Computed values

* Ta₃Cd₄SbO₁₄ in R3̄m: hybrid DFT (HSE06) ΔEf -2.09 eV per atom
* AlGaSb₂ in P4̄m2: DFT (r2SCAN) ΔEf -0.25 eV per atom